[HSE12] K2Po (Fm-3m), (111) surface, 19.1 Å film: electron affinity χ = 1.55 eV
[HSE06] (11-20)-oriented ordered In₀.₅Al₁.₅NAs surface (P3m1, no. 156), film thickness 7.3 Å: electron affinity χ = 4.12 eV
[LDA] (010)-oriented Ta₃O₇F surface (Cmmm, no. 65), film thickness 10.7 Å: electron affinity χ = 3.63 eV
[GGA-PBEsol] (001)-oriented BaTiS₄ surface (C2/c, no. 15), film thickness 11.1 Å: electron affinity χ = 4.01 eV
[BEEF-vdW] Sn₃ZnO₄ (Amm2, no. 38), ultrathin sheet, number of layers: 1 (remark: doubtful): electron affinity χ = 2.72 eV
[r²SCAN] (001)-oriented α-cristobalite GeO₂ surface (P4₁2₁2, no. 92), film thickness 10.8 Å: electron affinity χ = 5.64 eV
[r²SCAN] (010)-oriented YScInN₃ surface (Pmmn, no. 59), film thickness 7.1 Å: electron affinity χ = 2.31 eV
[HISS] CdI2, neutral Cd vacancy in a sheet, 36-atom cell: electron affinity χ = 7.08 eV
[EV93] YCoSn (Pnma), (100) surface, 3.6 Å film: electron affinity χ = 2.95 eV
[LDA] (100)-oriented orthorhombic LaYO₃ surface, film thickness 12.1 Å: electron affinity χ = 2.39 eV
[r²SCAN] (110)-oriented ordered Mg₀.₅Cd₀.₅S surface (Pmc2₁, no. 26), film thickness 14.1 Å: electron affinity χ = 3.74 eV
[LDA] (001)-oriented Ba₂Se₃ surface (P-1, no. 2), film thickness 19.5 Å: electron affinity χ = 2.87 eV
[HSEsol] K₂MgGeSe₄, (100)-oriented film, about 12 Å thick, orientation given in the ordered crystal's axes, with tellurium in place of the outermost selenium: electron affinity χ = 3.80 eV
[HSE12] LaOAt, Se at the O position in a sheet, substitution level 1/8: electron affinity χ = 2.31 eV
[r²SCAN] Sc2Te3 (R-3c), (0001) surface, 9.9 Å film: electron affinity χ = 4.71 eV
[HISS] (11-20)-oriented ordered Cd₀.₆Hg₀.₄S₀.₄Te₀.₆ surface (R3m, no. 160), film thickness 8.8 Å: electron affinity χ = 3.97 eV
[r2SCAN+D3(BJ)-ATM] (11-20)-oriented RbScTe₂ surface (R-3m, no. 166), film thickness 8.5 Å: electron affinity χ = 2.89 eV
[WC] (010)-oriented Te surface (P2₁2₁2₁, no. 19), film thickness 12.7 Å: electron affinity χ = 4.31 eV; vs experiment: Te (P3121): electron affinity 4.6 eV
[HSE06] CdO, (10-10)-oriented film, with a thickness of about 13 Å: electron affinity χ = 5.12 eV
[r²SCAN] (100)-oriented K2NiF4-type Ca₂SiO₄ surface, film thickness 8.9 Å: electron affinity χ = 1.22 eV
[HSE12] (010)-oriented LuH₂O₂Cl surface (P2₁/m, no. 11), film thickness 3.5 Å: electron affinity χ = 1.46 eV
[GGA-PBEsol] CsAgS3 (C2/c), (001) surface, 10.3 Å film: electron affinity χ = 3.16 eV
[r²SCAN] (001)-oriented Na₄SnSe₄ surface (P-42₁c, no. 114), film thickness 10.9 Å: electron affinity χ = 3.76 eV
[SCAN] (010)-oriented MgCd₂SSe₂ surface (Cmc2₁, no. 36), film thickness 10.9 Å: electron affinity χ = 4.07 eV
[r²SCAN] (11-20)-oriented MgZn₂P₂ surface (P-3m1, no. 164), film thickness 7.8 Å: electron affinity χ = 3.43 eV
[GGA-PBEsol] (110)-oriented K₃CrH₆ surface (Fm-3m, no. 225), film thickness 11.9 Å: electron affinity χ = 1.69 eV
[BLYP] La2WO6 (Pmn21), (010) surface, 8.8 Å film: electron affinity χ = 2.95 eV
[HISS] orthorhombic SiAs₂, ultrathin sheet, number of layers: 2: electron affinity χ = 3.64 eV
[HSE06] MgLa2MnO6 (R-3), (11-20) surface, 8.2 Å film: electron affinity χ = 3.81 eV
[HISS+SOC] ordered W₀.₄Mo₀.₆S₂ (Cm, no. 8), ultrathin sheet, number of layers: 2 (remark: doubtful): electron affinity χ = 4.25 eV
[HISS+SOC] (100)-oriented zircon-type LuVO₄ surface, film thickness 7.0 Å: electron affinity χ = 3.66 eV
[HISS] (110)-oriented ordered Sc₀.₅In₀.₂₅Al₀.₂₅N surface (P4mm, no. 99), film thickness 6.7 Å: electron affinity χ = 1.90 eV